Crystal & Symmetry & Case & Functional & Remark & Result \\
\hline
Ga2InN3 & P-3m1 & -1% uniaxial strain along [11-20] & DFT (PBE) & - & average lateral strain 0.285 % \\
InGaSe2 & P3m1 & +1.5% uniaxial strain along [11-20] & HSE06@PBE & - & calculated bandgap energy 0.85 eV \\
WRuIrCo & Pmmm & +1.5% uniaxial strain along [100] & optB88-vdW & without LO-TO splitting & highest-frequency Γ mode without LO–TO splitting 223 cm-1 \\
AsGe2BiSe5 & P3m1 & on the lattice of SbGe2BiSe5 & HSEsol & doubtful: the step to a band edge, which was taken from another method's bands, may not hold here & calculated direct band gap 0.319 eV \\